Computed values

We ran transition-state theory on r2SCAN+rVV10 (no better than guessing on published processes) on the initial uptake of tricarbonyl(1,3-cyclohexadiene)ruthenium with no inhibitor on adsorbate-free Cu(111) against model SiOCH (methylated a-SiO2, 2.8 Si-bound CH3 and 1.4 OH per square nanometre) (precursor partial pressure 10 Pa) (remark: this method missed its lab check on sticking probabilities; first steps on ideal surfaces, not a film's selectivity; one patch of a glass that a learned potential made; the limits are for a further step that takes 1 s or no time; the slab may have a lower form; this approach missed its lab check on selectivity) and found that its lower limit of log_10[R_uptake(Cu(111))/R_uptake(SiOCH)] at 150 °C is 14.6, its lower limit of log_10[R_uptake(Cu(111))/R_uptake(SiOCH)] at 250 °C is 12.8, its lower limit of log_10[R_uptake(Cu(111))/R_uptake(SiOCH)] at 350 °C is 9.5, its upper bound of log_10(r_Cu(111)/r_SiOCH), r = uptake rate, at 150 °C is 15.6, its upper bound of log_10(r_Cu(111)/r_SiOCH), r = uptake rate, at 250 °C is 14.8 and its upper bound of log_10(r_Cu(111)/r_SiOCH), r = uptake rate, at 350 °C is 13.5.